DFT results

| crystal | symmetry | method | formation energy [eV/atom] |
|---|---|---|---|
| MgO₆Os₂ | P4₂/mnm | r²SCAN | -1.58 |
| Ca₂LaO₆U | Pc | r2SCAN+U | -3.57 |